MeNH2 adsorbed on amorphous HfO2 with 6.7 OH per nm², coverage 0.84 per nm², intact
functional: RPA+rSE@PBEsol//r2SCAN+rVV10
remark: not checked against measurements; one small patch, and a learned potential made the glass
energy of adsorption, negative when adsorption is favorable: -1.27 eV